| Crystal | Space group | System | Theory | Result |
|---|---|---|---|---|
| rhombohedral trinickel diselenide | No. 155 | - | RPBE+SOC | density of states within about 0.2 eV of the Fermi energy 0.411 states/eV per atom |
| vanadium dioxide (VO2) | No. 141 | at p = 3 GPa | DFT (PBE) | density of states within about 0.2 eV of the Fermi energy 0.637 states/eV per atom; spin polarization near EF 97.91 %; largest on-site spin moment 1.073 Bohr magnetons |
| Ge4AlInN2 | P-6m2 | - | DFT (r2SCAN) | density of states within about 0.2 eV of the Fermi energy 0.268 states/eV per atom |
| FeB-type hafnium monosilicide | - | - | DFT (r2SCAN) | density of states within about 0.2 eV of the Fermi energy 0.180 states/eV per atom |